First-principles data

## the aqueous equilibrium [Sn(NH2OH)(H2O)4]²⁺ ⇌ [Sn(NH2OH)(OH)(H2O)2]⁺ + H2O + H⁺, ligand, in any protonation state: hydroxylamine
PBE0-D3(BJ)/SMD//B3LYP-D4 with 12 explicit outer waters results
remark: the same calculation in ωB97M-V/SMD missed its lab check; the method's mean absolute error on like measurements is 2.2 log units
pKa at 25 °C: -0.1

## [Y(C2H7O7P2)(H2O)6]²⁺(aq) ⇌ [Y(C2H6O7P2)(H2O)6]⁺(aq) + H⁺(aq), ligand, in any protonation state: 1-hydroxyethane-1,1-diphosphonate
r2SCAN-D4/SMD//B3LYP-D4 with 12 explicit outer waters results
remark: the same calculation in ωB97M-V/SMD missed its lab check; the method's mean absolute error on like measurements is 2.6 log units
pKa at 25 °C: -3.4

## [Bi(NH2OH)(H2O)7]3+ = [Bi(NH2OH)(OH)(H2O)6]2+ + H+ (aqueous), ligand, in any protonation state: hydroxylamine
ωB97M-V/C-PCM//B3LYP-D4 with no outer waters and a literature proton hydration energy results
remark: the same calculation in ωB97M-V/SMD missed its lab check
pKa at 25 °C: -6.0

## protolytic equilibrium [La(C6H5O7)(H2O)6] ⇌ [La(C6H5O7)(OH)(H2O)5]⁻ + H⁺ in aqueous medium, ligand, in any protonation state: citrate
PBE0-D3(BJ)/SMD//B3LYP-D4 with no outer waters and a literature proton hydration energy results
remark: the same calculation in ωB97M-V/SMD missed its lab check; the method's mean absolute error on like measurements is 4.1 log units
pKa at 25 °C: 13.9